Crystal & Symmetry & System & Theory & Result \\
\hline
TaIrGe & P$\bar{4}$3m & - & r²SCAN & density of electronic states g(E) within roughly 0.4 eV on either side of the Fermi level 0.386 states/eV per atom; energy relative to the ordered F$\bar{4}$3m structure 316.0 meV/atom \\
GaB$_{2}$P$_{2}$Sb & P3m1 & - & WC & orientationally averaged effective hole mass (harmonic average) 0.234 m_0 \\
Nb$_{6}$MoCu$_{5}$ & Immm & - & mTASK & density of electronic states g(E) within roughly 0.4 eV on either side of the Fermi level 0.634 states/eV per atom \\
CrPt$_{6}$Pb & P4/mmm & - & OFR2 & magnetic moment 0.4 μB/atom \\
C10H6F6N2O2 & P-1 & at 2 GPa & rVV10 & calculated E$_{gap}$ 2.7 eV \\
YScSe$_{2}$O$_{6}$F$_{2}$ & Pm & (010) in-plane biaxial strain of +1.6% & MACE-MPA-0 (machine-learned potential) & volume per atom 17 Å³/atom \\
Ti2WCr3 & P4/mmm & - & BEEF-vdW & E$_{f}$ 0.0 eV atom⁻¹ \\
cadmium diarsenide (CdAs$_{2}$) & I4$_{1}$22 & (110) in-plane biaxial strain of +1% & sX-LDA & strong-absorption onset (α = 10 μm⁻¹) 1.794 eV; R at 589 nm 43.69 %; real part of the complex refractive index at 589 nm 4.689; optical extinction coefficient at a wavelength of 589 nm 0.973; real part of the complex refractive index at 193 nm 1.217; optical extinction coefficient at a wavelength of 193 nm 2.203 \\